Calculated properties

When the reaction Sc(PMe3)2* + 3 F* → Sc vacancy + ScF3(PMe3)2(g) at a top Sc atom (originally bonded to 5 F) on ScF3(100) at its fivefold site (1.62 nm² cell) is calculated with ωB97M-V//r²SCAN+rVV10 (remark: not checked against measurements; a state may be metastable; includes a rearrangement of the surface; the vacancy's form may be peculiar to r2SCAN+rVV10), the etch product desorption energy is 4.25 eV.

When the reaction Hf(CH3)2* + 2 Cl* → Hf vacancy + HfCl2(CH3)2(g) at a top Hf atom (originally bonded to 4 O and 3 Cl) on Cl-terminated m-HfO<sub>2</sub>(-111) (9.2 Cl nm⁻²) (in-plane supercell area: 1.31 nm2) is calculated with ωB97M-V//r²SCAN+rVV10 (remark: not checked against measurements; includes the strain of a crowded layer; may include a rearrangement of the surface), the etch product desorption energy is 1.84 eV.